{"compound": "thermal-mode ALD Ir on Ir(111) (precursor: IrCl(CO)3, co-reactant: N2H4)", "system": "doses: 10 Pa for 2 s then 100 Pa for 10 s, with 5 s purges", "method": "a mean-field microkinetic model on RPBE//rev-vdW-DF2 (worse than guessing on published processes)", "remark": "this model missed its lab check; the model has no sink for the precursor's carbon, so any that stays limits growth; unlimited, CVD-like growth from an endless supply of gas", "net Ir growth per cycle at 200 °C [atoms/nm²]": 0.39, "net Ir growth per cycle at 300 °C [atoms/nm²]": 19, "net Ir growth per cycle at 400 °C [atoms/nm²]": 700}
{"compound": "thermal ALD of IrSi on Si-terminated IrSi(011) (axes b < a < c) from IrCl3, then SiH2Cl2", "system": "doses: 10 Pa for 2 s then 100 Pa for 10 s, with 5 s purges", "method": "a mean-field microkinetic model on optB88-vdW//rev-vdW-DF2 (worse than guessing on published processes)", "remark": "this model missed its lab check; growth from the precursor alone may be false; some by-products' volatility is assumed; saturation is unsure, as dense layers rebuild the surface; unlimited, CVD-like growth from an endless supply of gas, off the film's composition", "net Ir growth per cycle at 200 °C [atoms/nm²]": 0.68, "net Si growth per cycle at 200 °C [atoms/nm²]": 0.00, "net Ir growth per cycle at 300 °C [atoms/nm²]": 70, "net Si growth per cycle at 300 °C [atoms/nm²]": 5.4, "net Ir growth per cycle at 400 °C [atoms/nm²]": 2000, "net Si growth per cycle at 400 °C [atoms/nm²]": 240}